Calculated properties

Crystal	Symmetry	Case	Method	Remark	Result	measured
HfN (hafnium mononitride)	P6_3/mmc, hexagonal	(10-10) facet, d_slab = 10.9 Å	GGA-PBEsol	-	density of states within about 0.2 eV of the Fermi level 0.369 states/eV per atom	-
Zr3C2	R-3c	(0001) surface, 5.4 Å film	GGA-PBEsol	-	density of states within about 0.4 eV of the Fermi level 0.969 states/eV per atom	-
AlN (aluminium nitride)	-	(11-20) facet, d_slab = 7.8 Å	HSE06@PBE	-	calculated smallest direct gap 4.019 eV	bulk AlN (2H wurtzite, P63mc): band gap 6.3 eV (direct)
WTe2 (tungsten telluride)	-	In_W center in a sheet, on 1 of 12 sublattice sites	GGA-PBE	doubtful	substitution energy 2.1 eV	-
InGaAsSb	P3m1	(11-20) surface, 4.4 Å film	PBE+D3	-	calculated band gap 1.5 eV	-
GeSnSTe	R3m	(11-20) surface, 8.3 Å film	PET-MAD-S 1.6 (machine-learned potential)	-	surface energy 0.3 J/m²	-
ordered Cd0.5Zn0.5As2	F222, orthorhombic	Te_As center, on 1 of 16 sublattice sites	rev-vdW-DF2	doubtful: it includes the strain energy of another functional's geometry	substitution energy 0.2 eV	-
hcp strontium(10-10) surface	P6_3/mmc, hexagonal	d_slab = 7.2 Å	GGA-PBEsol	doubtful	density of states within about 0.2 eV of the Fermi level 1.528 states/eV per atom	-
ordered InTe0.5Se0.5	R3m, rhombohedral	ultrathin sheet, N = 2 layers	revPBE+D3	doubtful	ionization potential 4.8 eV	-
TiN (titanium mononitride)	-	(001) facet, d_slab = 10.5 Å	r²SCAN	-	density of states within about 0.2 eV of the Fermi level 0.400 states/eV per atom	-
W2MoN3	R32, rhombohedral	V_W⁰ center, simulation box of 24 atoms	r²SCAN	-	mean outward shift of the defect site's first shell of neighbours 0.067 Å; largest shift of a host atom 0.079 Å	-
ordered Sn0.5Ge1.5SiN4	Imm2, orthorhombic	Sn_Si⁰ center, simulation box of 28 atoms	r²SCAN	-	mean outward shift of the defect site's first shell of neighbours 0.171 Å; largest shift of a host atom 0.216 Å	-
ordered BiSbSe0.5Te2.5	Pm, monoclinic	ultrathin sheet, 1L	PBE+D3(BJ)	doubtful	electron affinity 4.4 eV	-
VAgK2S4	Fddd, orthorhombic	-	SevenNet-l3i5 (machine-learned potential)	-	formation energy -1.0 eV per atom	-
BeCo	Pm-3m	(110) surface, 7.3 Å film	GGA-PBE	-	density of states within about 0.2 eV of the Fermi level 1.037 states/eV per atom; spin polarisation near the Fermi level -57.67 %; largest spin moment on one atom 1.038 μB	-
InGaSb2	P3m1	Hg substituting for Ga, 1 in 9	GGA-PBEsol	-	lattice constant a 4.462 Å; lattice constant c 7.374 Å; mean distance from the doped site to its 4 nearest neighbours 2.778 Å; change in volume per atom 0.565 %	-